Simulation summary

amorphous In-Zn oxide (In:Zn = 1:5), Zn atom (bonded to 4 O; 3.56 Å from the defect) at an O vacancy (charge +2; the missing O was bonded to 4 Zn; nearest metals Zn at 1.9 Å, Zn at 2.3 Å, Zn at 2.3 Å, Zn at 2.6 Å and Zn at 3.1 Å)
functional: HSE06 on r2SCAN geometries
remark: such values missed their lab check; a learned potential made the glass
nuclear quadrupole coupling constant C_Q of ⁶⁷Zn: -17.6 MHz

InGaZnO$_4$ quenched into the amorphous state at 3 K ps⁻¹, Zn atom (bonded to 4 O; 3.34 Å from the defect) at interstitial H (charge -1; as a hydroxyl; nearest metals Ga at 2.5 Å, Zn at 2.5 Å, In at 2.6 Å, In at 2.6 Å and Zn at 3.3 Å)
functional: HSE06 on r2SCAN geometries
remark: such values missed their lab check; a learned potential made the glass; it may ionize in a larger cell; metals trap two of the electrons, and in HSE06 such forms are almost never as stable as charge +1
nuclear quadrupole coupling constant C_Q of ⁶⁷Zn: -25.8 MHz

amorphous In-Zn-O with In:Zn = 1:2, Zn atom (bonded to 4 O; 3.92 Å from the defect) at interstitial H (charge -1; as H on metal; nearest metals Zn at 1.6 Å, Zn at 1.8 Å, Zn at 2.3 Å, Zn at 3.1 Å and In at 3.3 Å)
functional: DFT (r2SCAN)
remark: such values missed their lab check; a learned potential made the glass; usually not the lowest form at this charge; includes a lasting rearrangement of the glass
nuclear quadrupole coupling constant C_Q of ⁶⁷Zn: -22.8 MHz
quadrupolar asymmetry: 0.37

amorphous In-Ga-Zn oxide (In:Ga:Zn = 1:3:2), Zn atom (bonded to 4 O at 1.89 to 2.09 Å), defect-free, quenched sample 4
functional: LAK on r2SCAN geometries
remark: such values missed their lab check; a learned potential made the glass
nuclear quadrupole coupling constant C_Q of ⁶⁷Zn: 23.1 MHz

a-InGaZnO (In:Ga:Zn = 1:3:6), Zn atom (bonded to 4 O; to 5 O without the defect; 2.01 Å from the defect) at an O vacancy (charge 0; the missing O was bonded to 1 Ga and 3 Zn; nearest metals Zn at 1.5 Å, Ga at 1.5 Å, Zn at 2.0 Å, Zn at 2.3 Å and Zn at 3.4 Å)
functional: HSE06 on r2SCAN geometries
remark: such values missed their lab check; a learned potential made the glass
nuclear quadrupole coupling constant C_Q of ⁶⁷Zn: 31.8 MHz

amorphous Ga-Zn oxide (Ga:Zn = 5:1), Zn atom (bonded to 4 O; 3.14 Å from the defect) at an O vacancy holding two H (charge +2; as one H on metal and a hydroxyl; the missing O was bonded to 3 Ga; nearest metals Ga at 1.8 Å, Ga at 1.9 Å, Ga at 2.2 Å, Ga at 3.4 Å and Ga at 3.7 Å)
functional: DFT (r2SCAN)
remark: such values missed their lab check; a learned potential made the glass
nuclear quadrupole coupling constant C_Q of ⁶⁷Zn: 22.0 MHz
quadrupolar asymmetry: 0.77

a-InGaZnO (In:Ga:Zn = 1:1:4), Zn atom (bonded to 4 O; 2.45 Å from the defect) at interstitial H (charge +1; as a hydroxyl; nearest metals Zn at 2.4 Å, Ga at 2.5 Å, Zn at 2.7 Å, Zn at 2.7 Å and Zn at 2.7 Å)
functional: LAK on r2SCAN geometries
remark: such values missed their lab check; a learned potential made the glass; includes a lasting rearrangement of the glass; the sign means little, as η is near 1
nuclear quadrupole coupling constant C_Q of ⁶⁷Zn: -16.3 MHz

a-InGaZnO (In:Ga:Zn = 1:1:2), Zn atom (bonded to 4 O; 3.76 Å from the defect) at interstitial H (charge +1; as a hydroxyl; nearest metals Ga at 2.4 Å, Zn at 2.5 Å, Zn at 2.6 Å, Zn at 2.8 Å and Ga at 2.9 Å)
functional: LAK on r2SCAN geometries
remark: such values missed their lab check; a learned potential made the glass
nuclear quadrupole coupling constant C_Q of ⁶⁷Zn: -23.9 MHz

a-InGaZnO (In:Ga:Zn = 2:1:1), Zn atom (bonded to 4 O; 2.83 Å from the defect) at an O vacancy (charge 0; the missing O was bonded to 1 In, 1 Ga and 2 Zn; nearest metals In at 1.5 Å, Ga at 1.8 Å, Zn at 1.8 Å, Zn at 2.8 Å and Ga at 3.7 Å)
functional: HSE06 on r2SCAN geometries
remark: such values missed their lab check; a learned potential made the glass
nuclear quadrupole coupling constant C_Q of ⁶⁷Zn: -23.2 MHz

amorphous In-Zn oxide (In:Zn = 1:3), Zn atom (bonded to 3 O; to 4 O without the defect; 1.61 Å from the defect) at an O vacancy (charge 0; the missing O was bonded to 2 In and 1 Zn; nearest metals Zn at 1.6 Å, In at 1.9 Å, In at 2.3 Å, Zn at 2.7 Å and Zn at 3.1 Å)
functional: HSE06 on r2SCAN geometries
remark: such values missed their lab check; a learned potential made the glass; it may ionize in a larger cell
nuclear quadrupole coupling constant C_Q of ⁶⁷Zn: -21.9 MHz

a-InGaZnO (In:Ga:Zn = 3:1:1), Zn atom (bonded to 4 O; 3.94 Å from the defect) at an O vacancy holding one H (charge -1; as H on metal; the missing O was bonded to 2 In and 2 Zn; nearest metals Ga at 1.6 Å, In at 1.6 Å, Zn at 2.1 Å, Ga at 3.2 Å and Zn at 3.4 Å)
functional: DFT (r2SCAN)
remark: such values missed their lab check; a learned potential made the glass; it may ionize in a larger cell; metals trap two of the electrons, and in HSE06 such forms are almost never as stable as charge +1; the sign means little, as η is near 1
nuclear quadrupole coupling constant C_Q of ⁶⁷Zn: -12.4 MHz
quadrupolar asymmetry: 0.99

amorphous In-Ga-Zn oxide (In:Ga:Zn = 5:1:3), Zn atom (with a share of the trapped electrons; neighbours O at 1.97, 1.97 and 2.03 Å; nearest metal In at 2.56 Å; 4.59 Å from the defect) at interstitial H (charge -1; as a hydroxyl; nearest metals Zn at 2.7 Å, In at 2.8 Å, In at 2.8 Å, In at 2.8 Å and Zn at 2.9 Å)
functional: LAK on r2SCAN geometries
remark: such values missed their lab check; a learned potential made the glass; it may ionize in a larger cell; metals trap two of the electrons, and in HSE06 such forms are almost never as stable as charge +1; includes a lasting rearrangement of the glass
nuclear quadrupole coupling constant C_Q of ⁶⁷Zn: 18.4 MHz
quadrupolar asymmetry: 0.07

a-InGaZnO (In:Ga:Zn = 5:1:6), Zn atom (bonded to 4 O at 1.93 to 2.13 Å), defect-free, quenched sample 4
functional: HSE06 on r2SCAN geometries
remark: such values missed their lab check; a learned potential made the glass
nuclear quadrupole coupling constant C_Q of ⁶⁷Zn: 26.9 MHz

a-InGaZnO (In:Ga:Zn = 2:1:2), Zn atom (bonded to 4 O; 2.73 Å from the defect) at an O vacancy (charge +2; the missing O was bonded to 1 Ga and 3 Zn; nearest metals Ga at 1.8 Å, Zn at 2.0 Å, Zn at 2.2 Å, Zn at 2.7 Å and In at 3.6 Å)
functional: DFT (r2SCAN)
remark: such values missed their lab check; a learned potential made the glass
nuclear quadrupole coupling constant C_Q of ⁶⁷Zn: -21.0 MHz
quadrupolar asymmetry: 0.65

amorphous Ga-Zn-O with Ga:Zn = 2:1, Zn atom (bonded to 4 O and 1 H; to 4 O without the defect; 1.92 Å from the defect) at interstitial H (charge -1; as H on metal; nearest metals Zn at 1.7 Å, Zn at 1.8 Å, Zn at 1.9 Å, Ga at 3.1 Å and Ga at 3.5 Å)
functional: LAK on r2SCAN geometries
remark: such values missed their lab check; a learned potential made the glass; usually not the lowest form at this charge; includes a lasting rearrangement of the glass
nuclear quadrupole coupling constant C_Q of ⁶⁷Zn: -18.7 MHz